Simulation summary

rev-vdW-DF2 gives the Al(CH3)F2 adsorbate on Mo(111) a shortest adsorbate-to-substrate Al–Mo bond distance of 2.69 Å, a shortest adsorbate-to-substrate C–Mo bond distance of 2.29 Å, a shortest adsorbate-to-substrate F–Mo bond distance of 2.22 Å, an intramolecular Al–C bond length of the adsorbed species of 2.14 Å, an intramolecular C–H bond length of the adsorbed species of 1.11 Å and an intramolecular Al–F bond length of the adsorbed species of 1.79 Å.